Simulation summary

Na5SbO5 in C2/c, #15 by r²SCAN → formation energy from the elements -1.71 eV/atom
Ga4ScY in Immm, #71 by r²SCAN → formation energy from the elements -0.66 eV/atom
Li2CrCO7P in P2_1, #4 by r2SCAN+U → formation energy from the elements -2.29 eV/atom
Sr2ZnP2 in Ibam by r2SCAN+rVV10 → formation energy from the elements -1.12 eV/atom
RhNi5Co2 in Pbam, #55 by r²SCAN → formation energy from the elements 0.00 eV/atom
SnInSc in P2_1/c, #14 by r²SCAN → formation energy from the elements -0.43 eV/atom
ScSr2AsO6 in Fm-3m, #225 by r²SCAN → formation energy from the elements -2.89 eV/atom
ScHTe in P-6m2, #187 by r²SCAN → formation energy from the elements -1.05 eV/atom
C14H28Co3N6O20P4 in P-1, #2 by r2SCAN+rVV10 → formation energy from the elements -0.83 eV/atom
Ni3FeZr2 in R-3m, #166 by r²SCAN → formation energy from the elements -0.30 eV/atom
Cd2CsCl5 in Cmcm, #63 by r2SCAN+rVV10 → formation energy from the elements -1.66 eV/atom
Y3DyLi4S8 in R-3m, #166 by r²SCAN → formation energy from the elements -2.12 eV/atom